Calculations on LiCaAs(001) (space group Pnma) (11.8 Å slab) with hybrid DFT (HSE06) yield a theoretical VBM–CBM gap of 1.26 eV.
Calculations on Sr₈N₄O (space group F4̄3m) with DFT-LDA yield a hole effective mass (harmonic mean over directions) of 0.521 m_e.
Calculations on ZnC (space group P-3m1) with rVV10 yield a density of states within about 0.4 eV of the Fermi energy of 0.136 states/eV per atom.
Calculations on a neutral N vacancy (site 2 of 3) in Zr3Nb2MoN6 (space group P-6m2) (48-atom cell) with DFT (r2SCAN) yield an average displacement of first-nearest-neighbor atoms away from the defect site of 0.008 Å and a largest host-atom relaxation distance of 0.047 Å.